compound	space group	case	functional	remark	result
β-Ga2O3	C2/m	Mg on Ga's site next to S on O's site, in its lowest form at each charge	r²SCAN	the pair may not be bound; not checked against measurements	defect relaxation volume in charge state -1 at EF = E_VBM 14.0 Å^3; relaxation volume in charge state -1 with the Fermi level at the conduction band minimum 6.8 Å^3; biaxial strain coefficient of the formation energy ((001) plane, tensile strain positive) in charge state -1, Fermi energy at the valence-band maximum -148 meV/%; strain derivative of the defect formation energy under uniaxial tension along [100], charge state -1, Fermi level at the VBM -13 meV/%
a regular Ge-Ge bond with added H near the interface of GeO2 on Ge(001)	-	1.1 Å into the Ge from interface 1	r²SCAN	one site in one model; the passivant doesn't stay bonded at the defect; the defect moves or rebonds away from this site; includes a wider rearrangement of the stack; not checked against measurements	E_bind w.r.t. interstitial H lying 6.3 Å into the Ge (mid-gap Fermi energy in Ge, positive for exothermic binding) 1.50 eV; E_bind w.r.t. interstitial H lying 6.3 Å into the Ge (εF = E_CBM of Ge, positive if exothermic) 1.56 eV
tetragonal strontium titanium trioxide	-	Co_Ti center, charge -2, spin 3/2, about Ci symmetry, nucleus: Ti with 6 O at 1.82 to 2.05 Å, 3.85 Å from the atom with the most spin, mean of 2 alike	DD-PBE0 on HSE06 geometries	some of the distortion may be the host's own	Voronoi spin population of the atom 0.011 electrons
Pt interstitial in a-W36Si14N50	-	relaxed from the largest voids, mean over sites	PBEsol on r²SCAN geometries	not checked against measurements; a learned potential made the glass; the glass settled further at some sites	solution energy relative to bulk Pt 0.43 eV